DFT results

At the transition-state theory on HSE06-D3(BJ)//r²SCAN+rVV10 level, the reaction [C6H5O3P]H* + Ru(EtCp)2 → [C6H5O3P]Ru(EtCp)* + EtCpH (Ru(EtCp)2 = bis(ethylcyclopentadienyl)ruthenium) at a full inhibitor layer of phenylphosphonic acid (bound by PhPO3H2 + OH* → PC6H6O3* + H2O; 3.4 per nm²) on amorphous SiO2 with 4.1 OH per nm² (1.45 nm² cell, gas at 10 Pa) (remark: not checked against measurements; from a constrained structure, not a true saddle; one patch of a glass that a learned potential made; the slab has a lower form; with estimated vibrations) shows an Arrhenius activation energy for reaction from the adsorbed state (250 °C) of 2.57 eV, a decadic logarithm of the rate coefficient in s⁻¹ for reaction out of the adsorbed state at 250 °C of -13.7, a log10 of the reverse rate constant in s⁻¹ at 250 °C of 2.1 and a log10 of the reactive uptake coefficient at 250 °C of -25.8.
At the transition-state theory on rev-vdW-DF2//r²SCAN+rVV10 level, the reaction [C2H6N]* + Ru(acac)2(CO)2 → [C2H6N]Ru(acac)2(CO)* + CO (Ru(acac)2(CO)2 = bis(acetylacetonato)dicarbonylruthenium) at a full inhibitor layer of bis(dimethylamino)dimethylsilane (bound by SiMe2(NMe2)2 → SiC4H12N* + C2H6N*; 1.1 per nm²) on clean (100) surface of TiN (1.78 nm² cell, gas at 10 Pa) (remark: not checked against measurements; a structure isn't fully relaxed; from a constrained structure, not a true saddle; the true top may be higher; with estimated vibrations) shows an Arrhenius activation energy for reaction from the adsorbed state (250 °C) of 2.59 eV, a decadic logarithm of the rate coefficient in s⁻¹ for reaction out of the adsorbed state at 250 °C of -11.9 and a log10 of the reactive uptake coefficient at 250 °C of -24.8.
According to transition-state theory on rev-vdW-DF2//r²SCAN+rVV10, the reaction MoOF3* + H2 → MoHOF2* + HF on amorphous HfO2 with 6.7 OH per nm², carrying the product of O-H* + MoOF4 → O-MoOF3* + HF (1.19 nm² cell, gas at 10 Pa) (remark: not checked against measurements; an unconfirmed saddle; one patch of a glass that a learned potential made; the precursor's own reaction is doubtful; with estimated vibrations) has an Arrhenius activation energy for reaction from the adsorbed state (250 °C) of 1.06 eV, a decadic logarithm of the rate coefficient in s⁻¹ for reaction out of the adsorbed state at 250 °C of 1.8 and a log10 of the reactive uptake coefficient at 250 °C of -13.2.
According to transition-state theory on r²SCAN+rVV10, the reaction MoF6 → MoF6* (in which the surface's Si-Ge bond parts) on Si0.5Ge0.5(100), with OH on each dimer's Si and H on its Ge, on alternate sides of the row (1.22 nm² cell, gas at 10 Pa) (remark: this method missed its lab check on sticking probabilities; a spin crossing wasn't calculated; an electron probably moves on adsorption; its electronic state is in doubt; one random arrangement of the alloy; the path was followed in a higher electronic state; with estimated vibrations) has an Arrhenius activation energy for reaction from the adsorbed state (250 °C) of 0.61 eV, a log10 of the frequency factor for reaction of the adsorbed molecule in s⁻¹ at 250 °C of 12.3 and a decadic logarithm of the rate coefficient in s⁻¹ for reaction out of the adsorbed state at 250 °C of 6.4.
At the transition-state theory on rev-vdW-DF2//r²SCAN+rVV10 level, the reaction [C6H6N]* + SiH3(NSi2H6) → NSi2H6* + [C6H6N]SiH3 at a full inhibitor layer of aniline (bound by aniline → C6H6N* + ½ H2; 5.4 per nm²) on clean (111) surface of copper (1.48 nm² cell, gas at 10 Pa) (remark: not checked against measurements; a surface atom is drawn up, over an unknown barrier; an inhibitor lifts off the surface, over an unknown barrier; from a constrained structure, not a true saddle; with estimated vibrations) shows an Arrhenius activation energy for reaction from the adsorbed state (250 °C) of 2.35 eV, a decadic logarithm of the rate coefficient in s⁻¹ for reaction out of the adsorbed state at 250 °C of -12.7 and a log10 of the reactive uptake coefficient at 250 °C of -26.6.
According to transition-state theory on r²SCAN+rVV10, the reaction Mo(PhEt)2 → Mo(PhEt)* + PhEt (Mo(PhEt)2 = bis(ethylbenzene)molybdenum) on OH-passivated 4H-SiC(0001) (one Si–OH bond per topmost Si) (0.98 nm² cell, gas at 10 Pa) (remark: this method missed its lab check on sticking probabilities; a lower path may exist; an electron probably moves on adsorption; crowded by its periodic images; on the hexagonally stacked one of this polytype's two terraces; the path was followed in a higher electronic state; the saddle covers only part of the step; the saddle may be that of another motion) has an Arrhenius activation energy for reaction from the adsorbed state (250 °C) of 2.34 eV, a log10 of the frequency factor for reaction of the adsorbed molecule in s⁻¹ at 250 °C of 13.4 and a decadic logarithm of the rate coefficient in s⁻¹ for reaction out of the adsorbed state at 250 °C of -9.2.
According to transition-state theory on optB88-vdW//r²SCAN+rVV10, the reaction [C4H11O3Si]H* + HfCp(NMe2)3 → [C4H11O3Si]Hf(C5H5)(NMe2)2* + HNMe2 (HfCp(NMe2)3 = (cyclopentadienyl)tris(dimethylamido)hafnium) at a full inhibitor layer of butyltrihydroxysilane (bound by Si(nBu)(OH)3 → SiC4H11O3* + ½ H2; 5.4 per nm²) on bare W(110) (1.48 nm² cell, gas at 10 Pa) (remark: not checked against measurements; from a constrained structure, not a true saddle; with estimated vibrations) has an Arrhenius activation energy for reaction from the adsorbed state (250 °C) of 5.19 eV, a decadic logarithm of the rate coefficient in s⁻¹ for reaction out of the adsorbed state at 250 °C of -41.8 and a log10 of the reactive uptake coefficient at 250 °C of -54.6.
At the transition-state theory on rev-vdW-DF2//r²SCAN+rVV10 level, the reaction Ru(EtCp)2 → C14H17Ru* + H* (by C-H scission; Ru(EtCp)2 = bis(ethylcyclopentadienyl)ruthenium) at a full inhibitor layer of p-toluidine (bound by toluidine → C7H8N* + ½ H2; 1.9 per nm²), less one molecule per cell, on clean (0001) surface of ruthenium (1.57 nm² cell, gas at 10 Pa) (remark: not checked against measurements; a higher saddle may lie on the way; with estimated vibrations) shows an Arrhenius activation energy for reaction from the adsorbed state (250 °C) of 1.09 eV, a decadic logarithm of the rate coefficient in s⁻¹ for reaction out of the adsorbed state at 250 °C of 2.6, a log10 of the reverse rate constant in s⁻¹ at 250 °C of 5.2 and a log10 of the reactive uptake coefficient at 250 °C of 0.0.
According to transition-state theory on r²SCAN+rVV10, the reaction Ru(EtCp)2 → C14H17Ru* + H* (by C-H scission; Ru(EtCp)2 = bis(ethylcyclopentadienyl)ruthenium) at a full inhibitor layer of butylphosphonic acid (bound by BuPO3H2 → PC4H10O3* + ½ H2; 5.4 per nm²), less one molecule per cell, on clean (0001) surface of cobalt (1.47 nm² cell, gas at 10 Pa) (remark: not checked against measurements; with estimated vibrations) has an Arrhenius activation energy for reaction from the adsorbed state (250 °C) of 2.02 eV, a log10 of the frequency factor for reaction of the adsorbed molecule in s⁻¹ at 250 °C of 13.1, a decadic logarithm of the rate coefficient in s⁻¹ for reaction out of the adsorbed state at 250 °C of -6.4, a log10 of the reverse rate constant in s⁻¹ at 250 °C of 7.5 and a log10 of the reactive uptake coefficient at 250 °C of -19.9.
At the transition-state theory on optB88-vdW//r²SCAN+rVV10 level, the reaction MoO2Cl2 → MoO2Cl2* (between the inhibitors) at a full inhibitor layer of hexanethiol (bound by HexSH → C6H13S* + ½ H2; 5.9 per nm²) on clean (110) surface of molybdenum (1.54 nm² cell, gas at 10 Pa) (remark: not checked against measurements; from a constrained structure, not a true saddle; the inhibitors move aside, over an unknown barrier; the top may be a constrained point on the way into the layer; with estimated vibrations) shows an Arrhenius activation energy for reaction from the adsorbed state (400 °C) of 2.15 eV, a decadic logarithm of the rate coefficient in s⁻¹ for reaction out of the adsorbed state at 400 °C of -4.0 and a log10 of the reactive uptake coefficient at 400 °C of -16.2.
According to transition-state theory on r²SCAN+rVV10, the reaction N-H* + Ru(tmm)(CO)3 → N-Ru(CO)3(tmm·H)* (Ru(tmm)(CO)3 = tricarbonyl(trimethylenemethane)ruthenium) at a full inhibitor layer of pinacolborane (bound by HBpin + H* → BC6H12O2* + H2; 1.7 per nm²) on a-Si3N4 slab terminated by NH2 (4.3 nm⁻²) and NH (4.3 nm⁻²) (1.16 nm² cell, gas at 10 Pa) (remark: not checked against measurements; its edge-sharing tetrahedra may be unusually reactive; one patch of a glass that a learned potential made; the slab has a lower form; with estimated vibrations) has an Arrhenius activation energy for reaction from the adsorbed state (250 °C) of 1.26 eV, a log10 of the frequency factor for reaction of the adsorbed molecule in s⁻¹ at 250 °C of 13.2, a decadic logarithm of the rate coefficient in s⁻¹ for reaction out of the adsorbed state at 250 °C of 1.0, a log10 of the reverse rate constant in s⁻¹ at 250 °C of 8.2 and a base-10 logarithm of the per-site forward rate in s⁻¹ at 250 °C, assuming no reverse reaction of -8.0.
At the transition-state theory on r²SCAN+rVV10 level, the reaction MoOCl(μ-O)* + H2 → MoHCl(OH)(μ-O)* on Si(100)-(2×1), with one H on each dimer atom, carrying the product of Si-H* + MoO2Cl2 → Si-MoO2Cl* + HCl (with one of its O inserted into a bond of the surface) (1.18 nm² cell, gas at 10 Pa) (remark: not checked against measurements; a barrierless path may exist; a spin crossing wasn't calculated; its electronic state is in doubt; the path was followed in a higher electronic state; the precursor's own reaction is doubtful) shows an Arrhenius activation energy for reaction from the adsorbed state (250 °C) of 1.07 eV, a log10 of the frequency factor for reaction of the adsorbed molecule in s⁻¹ at 250 °C of 13.2 and a decadic logarithm of the rate coefficient in s⁻¹ for reaction out of the adsorbed state at 250 °C of 2.8.
According to transition-state theory on ωB97M-V//r²SCAN+rVV10, the reaction [C4H9S]* + Hf(NMe2)4 → NMe2* + [C4H9S]Hf(NMe2)3 (Hf(NMe2)4 = tetrakis(dimethylamido)hafnium) at a full inhibitor layer of butanethiol (bound by BuSH + OH* → C4H9S* + H2O; 5.8 per nm²), less one molecule per cell, on hydroxylated hexagonal La2O3(0001), with 10.0 OH per nm² (1.20 nm² cell, gas at 10 Pa) (remark: not checked against measurements; from a constrained structure, not a true saddle; other bonds change too; the slab has a lower form; the surface has many forms, and lower ones may exist; with estimated vibrations) has an Arrhenius activation energy for reaction from the adsorbed state (250 °C) of 3.96 eV, a decadic logarithm of the rate coefficient in s⁻¹ for reaction out of the adsorbed state at 250 °C of -31.0 and a log10 of the reactive uptake coefficient at 250 °C of -42.7.